DFT results

## clean (110) surface of molybdenum, surface Mo atom (bonded to 10 Mo, and to Cl of the adsorbate; level with the adsorbate-free surface's top heavy atom; one of 4 alike) beside intact adsorbed HfCp2Cl2, surface concentration Γ = 0.89 nm⁻²
r2SCAN+rVV10 results
remark: at best metastable, as a reacted form is lower
min. Mo-Mo bond distance: 2.65 Å
longest Mo–Mo bond length: 3.14 Å
molybdenum–chlorine bond distance to the adsorbate: 2.92 Å